1. Mn2GeSe4 in I-42m, No. 121, uniaxial [001] strain of -0.8%: PBEsol net moment 0.00 μB per atom
2. Fe3DyB2 in P6/mmm, No. 191: r2SCAN-L (remark: doubtful: a reported test of magnetic order or of stability may not show what is said of it) net moment 1.34 μB per atom
3. AmBr2 in P21/c: WC net moment 2.33 μB per atom
4. Ni4PtCoMn4 in P4/m, No. 83, (001) biaxial strain, ε = +1%: PBEsol (remark: not the ground state) net moment 1.60 μB per atom
5. AgNiIr2Co2 in Amm2, No. 38, FM configuration: LDA net moment 0.65 μB per atom
6. FeKSe2 in C2/c, No. 15, (001)-plane biaxial strain: +1.5%, cell clamped out of plane: PBEsol net moment 0.00 μB per atom
7. Zn3CoLa in Pm-3m, No. 221, P = 5 GPa: mTASK net moment 0.26 μB per atom
8. MnCo5Ga2 in I4/mmm: OFR2 net moment 1.18 μB per atom